At the r2SCAN+U level, Li$_{2}$Ni$_{3}$AsO$_{8}$ in R$\bar{3}$, #148 shows a theoretical band gap of 0.78 eV.
According to HSE06, Sr$_{2}$Cu$_{2}$GaAlO$_{7}$ in Ima2, #46 has a theoretical band gap of 3.59 eV.